Simulation summary

- zinc sulphide (space group P6₃/mmc, #194), wavelength: 193: HSE06 real part of the complex refractive index at 193 nm from HSE06 bands 3.23, birefringence Δn (λ = 193 nm, HSE06 bands) 0.827
- CsFeF6 (space group Cmmm), wavelength: 193: HSE06 real part of the complex refractive index at 193 nm from HSE06 bands 1.85, birefringence Δn (λ = 193 nm, HSE06 bands) 0.208